compound	space group	case	theory	remark	result	observed
Mg5 O6 Zn1	C2/m, #12	neutral missing O atom (next to 6 Mg), pure-element reservoirs, 36-atom supercell	PBE	-	formation energy 6.6 eV	-
As2 Ga3 P1	P63mc, #186	-	PBEsol	-	lattice constant a 3.934 Å; lattice constant c 19.48 Å	-
Cl1 N1 Os2 P2(010) surface	Pc, #7	11.2 Å thick layer	PBE	-	work function 5.0 eV	-
Cu2 Ge2 La1	I4/mmm, #139	-	PBE	-	formation energy -0.6 eV/atom	-
hexagonal diplatinum silicide(10-10) surface	-	5.6 Å thick layer	PBEsol	-	surface energy 1.9 J/m2	-
hexagonal diamond (carbon)	-	-	HSE06@PBE	-	theoretical band gap 4.4 eV	C (diamond, Fd-3m): band gap 5.47 eV (300 K)
Mo1 Pt4 V1(100) surface	C2/m, #12	16.8 Å thick layer	PBE	-	surface energy 2.3 J/m2	-
Cd2Be2S3Te	P3m1	(11-20) surface, 9.8 Å film	PBEsol	doubtful: it includes the strain energy of another functional's geometry	surface energy 0.1 J/m2	-
Hg1 S1 Te1 Zn1	Pmm2, #25	Al substituting for Zn, 1 out of 8	MACE-MPA-0+D3(BJ) (machine-learned potential)	-	substitution energy 0.0 eV	-
Al2 As3 Ga1 In1 Sb1	Cm, #8	-	HSE06	-	theoretical band gap 1.3 eV	-
C2 Ga1 Nb1	P63mc, #186	neutral native Nb interstitial, pure-element reservoirs, 32-atom supercell	r²SCAN	doubtful: it includes the strain energy of another functional's geometry	formation energy 1.1 eV	-
gamma-gallium(II) selenide	R3m, #160	two-dimensional crystal, 1-layer slab	r2SCAN+rVV10	doubtful: it includes the strain energy of another functional's geometry	formation energy -0.6 eV/atom	-